Simulation summary

We ran PET-OMAD-S (machine-learned potential) on NbTi2Mo3 (Amm2, No. 38) and found that its cell volume per atom is 15.7 Å3/atom.
We ran r²SCAN on CdSn3Se4 (P4/mmm, No. 123) (applied [100]–[001] shear of +4.5%) (remark: without LO-TO splitting) and found that its ω_max(Γ) is 148 cm^-1.
When SbInO3 (Pnma, No. 62) is calculated with GGA-PBEsol, the ΔE_f is -1.40 eV atom⁻¹.
We ran HSE on LaAg3Si (Cm) (on the lattice of LaAg3Ga) and found that its calculated E_gap is 0.00 eV.
We ran PET-OMat-S (machine-learned potential) on Ba4AuZn (P4/mmm, No. 123) (remark: without LO-TO splitting) and found that its ω_max(Γ) is 96 cm^-1.
We ran r²SCAN on Ti3W5 (Cmmm) and found that its cell volume per atom is 15.8 Å3/atom.
We ran r²SCAN on Cs2Al2P2S (C2/m) (+2% biaxial strain in the (001) plane, other dimensions held) and found that its minimum optical phonon frequency ω_min at the Γ point (imaginary modes negative) is 49.48 cm^-1.
When GeO (P4/nmm) is calculated with AFQMC, the cohesive energy E_c is 4.341 eV atom⁻¹.